First-principles data

Ni5Cu4Ge2Sb (P3m1) by PBEsol -> cell length a 4.022 Å, cell length c 10.44 Å, density ρ 9.245 g cm⁻³, average nearest-neighbor distance ⟨d_NN⟩ 2.432 Å